crystal	space group	method	result
AgAuZn2	P21	r2SCAN meta-GGA	elastic shear modulus 21 GPa; tensile modulus 58 GPa
Co2Na2PtTe6	P-31m	r2SCAN meta-GGA	volume 26.6 Å3/atom